{"formula": "orthorhombic Se2Si", "case": "+0.75% biaxial strain in the (001) plane", "xc": "CHGNet 0.3.0+D3(BJ) (machine-learned potential)", "lowest optical phonon at the zone centre (negative if imaginary) [cm⁻¹]": 50.84}
{"formula": "CsCl-type AgLi", "case": "-2% uniaxial strain along [110]", "xc": "r²SCAN+D4", "density of states within about 0.2 eV of the Fermi level [states/eV per atom]": 0.280, "energy relative to the unstrained cell [meV/atom]": 0.592, "uniaxial stress, positive in tension [GPa]": -0.622}
{"formula": "BaO6PbSn2", "sg": "P4/mmm, no. 123", "xc": "DFT-PBEsol", "volume [Å³/atom]": 13.8}
{"formula": "AlInAsSb", "sg": "Pmm2", "xc": "DFT-PBE", "lowest optical phonon at the zone centre (negative if imaginary) [cm⁻¹]": 57.71}
{"formula": "AgAsCa", "sg": "P-62m, no. 189", "case": "+1.6% biaxial strain in the (0001) plane, other dimensions held", "xc": "PET-MAD-S 1.6 (machine-learned potential)", "remark": "without LO-TO splitting", "top optical phonon [cm-1]": 228}
{"formula": "S2Se2SnZr", "sg": "C2, no. 5", "case": "+3% uniaxial strain along [010]", "xc": "DFT-PBE", "lattice constant a [Å]": 8.528, "lattice constant b [Å]": 10.86, "lattice constant c [Å]": 5.984, "density [g/cm³]": 3.623, "mean distance to the nearest neighbour [Å]": 2.468, "shortest distance from Se to its first shell of neighbours [Å]": 2.556}
{"formula": "CaHgFe4O8", "sg": "R3m", "xc": "PET-OMat-S (machine-learned potential)", "volume [Å³/atom]": 12.5}
{"formula": "ordered Ge0.75Si0.25O2", "sg": "P2/m, no. 10", "case": "+0.8% uniaxial strain along [001]", "xc": "PBE+D3(BJ)", "computed band gap [eV]": 1.80}